HSE06 run on ScV3O9 in C2/c, (100) surface plane, outermost layer a half-occupied layer of Sc, subsurface O, from the bulk band edges finished: ionization energy = 9.09 eV
r2SCAN run on chalcopyrite ZnSnN2, V_Zn⁰ defect, Zn-rich limit finished: change of net moment = 0.0 μB
r2SCAN with HSE06 band edges run on NaPrO2 in I4_1/amd, Zr_Pr defect (remark: further charges may be stable; 4f levels left out) finished: transition level above valence band (+1/0) = 4.32 eV, transition level below conduction band (+1/0) = 0.42 eV
HSE06 run on 4H-SiC, F_C–Mg_Si complex finished: binding energy (positive if they attract) (Fermi level at the valence band's top) = 2.14 eV, binding energy (positive if they attract) (Fermi level at mid-gap) = 3.38 eV, binding energy (positive if they attract) (Fermi level at the conduction band's bottom) = 2.32 eV, binding energy (positive if they attract) (between neutral defects) = 5.55 eV
r2SCAN run on Nb2VO6 in P4_2/mnm, (001) surface plane, outermost layer a half-occupied layer of VO2, subsurface NbO2 finished: outer atoms move out from slab middle (V) = -0.18 Å, outer atoms move out from slab middle (O) = -0.09 Å
r2SCAN run on Ba3CaIr2O9 in P-3m1, (10-10) surface plane, outermost layer a half-occupied layer of O, subsurface O finished: tensile surface stress averaged over directions = -0.8 N/m
r2SCAN run on AlN, C_N–Ca_Al complex finished: binding energy (positive if they attract) (C_N(0) + Ca_Al(0) → C_N–Ca_Al(0)) = 0.96 eV, binding energy (positive if they attract) (C_N(0) + Ca_Al(-1) → C_N–Ca_Al(-1)) = 0.69 eV, binding energy (positive if they attract) (C_N(-1) + Ca_Al(-1) → C_N–Ca_Al(-2)) = -0.88 eV
HSE06 run on zinc blende SiGe, Ga_Si–F_i complex, atomically ordered alloy (remark: Ga_Si–F_i(0) can rearrange into a lower defect; Ga_Si–F_i can rearrange into a lower defect; F_i can rearrange into a lower defect) finished: binding energy (positive if they attract) (Fermi level at mid-gap) = 0.08 eV, binding energy (positive if they attract) (between neutral defects) = 1.17 eV